Q: What does a collision-limit estimate on ωB97M(2)//PBE0-D3(BJ) give for the gas-phase reaction Al(tBu)Cl2 → AlCl2 + tBu (remark: not checked against measurements)?
A: The log10 of an upper bound on the high-pressure rate constant in s⁻¹ (200 °C) is -14.2, the log10 of an upper bound on the high-pressure rate constant in s⁻¹ (300 °C) is -8.4 and the log10 of an upper bound on the high-pressure rate constant in s⁻¹ (400 °C) is -4.3.